Calculated properties

Neutral Zr on the vanadium site in a sheet of Zr₂VSe₆ (cell size N_atoms = 36) was studied in r²SCAN, where its height between the outermost atoms equals 3.208 Å, its mean outward shift of the defect site's first shell of neighbours equals 0.126 Å and its largest shift of a host atom equals 0.130 Å.
Within PBEsol, neutral Cu on the S site in a sheet of Cu₂CrS₄ (cell size N_atoms = 28) is found to have a height between the outermost atoms of 2.755 Å, a mean outward shift of the defect site's first shell of neighbours of 0.139 Å and a largest shift of a host atom of 0.319 Å.
A (110) film of LaCN₂F (~13 Å thick, indexed on the ordered crystal's axes, outermost F replaced by H) was studied in PBEsol, where its height between the outermost atoms equals 11.73 Å and its distance from a replaced site to the nearest atom of the rest of the film equals 2.330 Å.
Within r²SCAN, a neutral vacancy on the Ti sublattice in a sheet of ordered Zr₀.₂₅Ti₀.₇₅Se₂ (cell size N_atoms = 36) is found to have a height between the outermost atoms of 3.300 Å, a mean outward shift of the defect site's first shell of neighbours of 0.057 Å and a largest shift of a host atom of 0.226 Å.
Within r²SCAN, a neutral vacancy on the Se sublattice (next to 1 Pt and 2 Sn) in a sheet of TiSn₂Pt₂Se₁₀ (cell size N_atoms = 30) is found to have a height between the outermost atoms of 3.376 Å, a mean outward shift of the defect site's first shell of neighbours of 0.162 Å and a largest shift of a host atom of 0.225 Å.
A neutral vacancy on the F sublattice in a sheet of CuF₃ (cell size N_atoms = 32) was studied in HSE06, where its height between the outermost atoms equals 2.207 Å, its mean outward shift of the defect site's first shell of neighbours equals 0.176 Å and its largest shift of a host atom equals 0.206 Å.
Within PBEsol, a (010) film of VCr (parent-cubic {110} orientation, thickness of about 10 Å, with replacement of the outermost chromium by iron) (remark: doubtful) is found to have a height between the outermost atoms of 8.433 Å.
Within r²SCAN, neutral Rh on the Te site in a sheet of GeRhTe₃ (cell size N_atoms = 30) is found to have a height between the outermost atoms of 3.319 Å, a mean outward shift of the defect site's first shell of neighbours of -0.067 Å and a largest shift of a host atom of 0.298 Å.
A neutral Te vacancy (next to 1 Hf and 2 Ti) in a sheet of Hf2TiSe4Te2 (27-atom cell) was studied in r²SCAN, where its height between the outermost atoms equals 3.498 Å, its mean outward shift of the defect site's first shell of neighbours equals 0.335 Å and its largest shift of a host atom equals 0.375 Å.
A neutral vacancy on the Se sublattice in a sheet of Ta₂MoS₅Se (cell size N_atoms = 36) was studied in r²SCAN, where its height between the outermost atoms equals 3.346 Å, its mean outward shift of the defect site's first shell of neighbours equals 0.213 Å and its largest shift of a host atom equals 0.538 Å.
Within HSE06, a neutral C-on-N antisite (site 2 of 2) in a sheet of ZnB2C8N8 (19-atom cell) is found to have a height between the outermost atoms of 10.05 Å, a mean outward shift of the defect site's first shell of neighbours of 0.059 Å and a largest shift of a host atom of 0.139 Å.
A neutral vacancy on the Se sublattice in a sheet of TaSSe (cell size N_atoms = 36) was studied in r²SCAN, where its height between the outermost atoms equals 3.321 Å, its mean outward shift of the defect site's first shell of neighbours equals 0.399 Å and its largest shift of a host atom equals 0.991 Å.
Within r²SCAN, a neutral Sb-on-Te antisite (site 1 of 5) in a sheet of Bi2Sb2STe5 (20-atom cell) is found to have a height between the outermost atoms of 7.456 Å, a mean outward shift of the defect site's first shell of neighbours of -0.159 Å and a largest shift of a host atom of 0.514 Å.
Neutral S on the Si site in a sheet of SiS (cell size N_atoms = 48) was studied in r²SCAN, where its height between the outermost atoms equals 4.699 Å, its mean outward shift of the defect site's first shell of neighbours equals 0.295 Å and its largest shift of a host atom equals 0.608 Å.
A neutral vacancy on the Pt sublattice in a sheet of MnPt₂Se₆ (cell size N_atoms = 27) was studied in r²SCAN, where its height between the outermost atoms equals 3.009 Å, its mean outward shift of the defect site's first shell of neighbours equals -0.198 Å and its largest shift of a host atom equals 2.016 Å.
Within r²SCAN, a neutral vacancy on the C sublattice in a sheet of CoC₄N₂H₄Cl₂ (cell size N_atoms = 26) is found to have a height between the outermost atoms of 4.386 Å and a largest shift of a host atom of 1.062 Å.
A P dopant on a Se site (site 3 of 4) in a sheet of VPtSe₄ (3.12% P doping) was studied in r²SCAN, where its height between the outermost atoms equals 3.404 Å, its mean distance from the doped site to its 3 nearest neighbours equals 2.363 Å and its change in area per atom equals -0.295 %.
Within HSE06, a neutral vacancy on the Sn sublattice (site 1 of 2) in a sheet of MgSn₃O₄ (cell size N_atoms = 32) is found to have a height between the outermost atoms of 2.542 Å, a mean outward shift of the defect site's first shell of neighbours of 0.249 Å and a largest shift of a host atom of 0.637 Å.
A neutral vacancy on the Se sublattice in a sheet of Hf₃Se₂ (cell size N_atoms = 20) was studied in r²SCAN, where its height between the outermost atoms equals 5.744 Å, its mean outward shift of the defect site's first shell of neighbours equals -0.036 Å and its largest shift of a host atom equals 0.046 Å.
A neutral Ti vacancy in a sheet of ZrTi2Se6 (27-atom cell) was studied in r²SCAN, where its height between the outermost atoms equals 3.228 Å, its mean outward shift of the defect site's first shell of neighbours equals -0.223 Å and its largest shift of a host atom equals 1.883 Å.
A neutral vacancy on the Hf sublattice (next to 4 Se and 2 Te) in a sheet of HfSeTe (cell size N_atoms = 27) was studied in r²SCAN, where its height between the outermost atoms equals 4.110 Å, its mean outward shift of the defect site's first shell of neighbours equals 0.319 Å and its largest shift of a host atom equals 1.241 Å.
Within HSE06+D3, a sheet of Na₂PdCl₆ (R3̄) (4-layer slab) (remark: doubtful: the cell may not be fully relaxed) is found to have a height between the outermost atoms of 19.04 Å and a mean spacing of the layers of 5.446 Å.
A (100) film of TlHF₂ (~9 Å thick, indexed on the ordered crystal's axes, outermost F replaced by Cl) was studied in PBEsol, where its height between the outermost atoms equals 8.804 Å and its distance from a replaced site to the nearest atom of the rest of the film equals 1.684 Å.
A neutral vacancy on the Mg sublattice in a sheet of Mg₂MnI₆ (cell size N_atoms = 36) was studied in r²SCAN, where its height between the outermost atoms equals 3.398 Å, its mean outward shift of the defect site's first shell of neighbours equals 0.063 Å and its largest shift of a host atom equals 0.154 Å.
Within r²SCAN, a neutral Se-on-S antisite in a sheet of ZnPSeS2 (30-atom cell) is found to have a height between the outermost atoms of 3.461 Å, a mean outward shift of the defect site's first shell of neighbours of 0.050 Å and a largest shift of a host atom of 0.070 Å.
Neutral Br on the Cl site in a sheet of ZrBrCl (cell size N_atoms = 36) was studied in HSE06, where its height between the outermost atoms equals 3.734 Å, its mean outward shift of the defect site's first shell of neighbours equals -0.002 Å and its largest shift of a host atom equals 0.035 Å.
A neutral Se vacancy (site 5 of 5) in a sheet of VPt2SSe5 (27-atom cell) was studied in HSE06, where its height between the outermost atoms equals 3.319 Å, its mean outward shift of the defect site's first shell of neighbours equals 0.005 Å and its largest shift of a host atom equals 0.691 Å.
A neutral Sc vacancy in a sheet of ScBiTe3 (35-atom cell) was studied in HSE06, where its height between the outermost atoms equals 7.205 Å, its mean outward shift of the defect site's first shell of neighbours equals -0.017 Å and its largest shift of a host atom equals 0.128 Å.
Within r2SCAN+rVV10, a sheet of beta-H₂CoO₂ (1-layer slab) is found to have a height between the outermost atoms of 4.050 Å and a lattice constant a of 3.087 Å.
A neutral Se vacancy (next to 1 Ga and 3 Rh) in a sheet of RhGaSe3 (20-atom cell) was studied in r²SCAN, where its height between the outermost atoms equals 6.871 Å, its mean outward shift of the defect site's first shell of neighbours equals -0.166 Å and its largest shift of a host atom equals 0.613 Å.
A neutral vacancy on the S sublattice (site 2 of 4) in a sheet of ordered Hf₀.₈Zr₀.₂S₁.₆Te₀.₄ (cell size N_atoms = 30) was studied in HSE06, where its height between the outermost atoms equals 4.216 Å, its mean outward shift of the defect site's first shell of neighbours equals 0.418 Å and its largest shift of a host atom equals 0.430 Å.
Within r²SCAN, a Cl dopant on a Te site in a sheet of Sc₂PTe₂ (4.17% Cl doping) is found to have a height between the outermost atoms of 6.964 Å, a mean distance from the doped site to its 3 nearest neighbours of 2.583 Å and a change in area per atom of 0.573 %.